First-principles data

At the r2SCAN+rVV10 level, Cs2HgSiTe4 in I-42m, tetragonal shows a V/N of 37.5 Å³ per atom.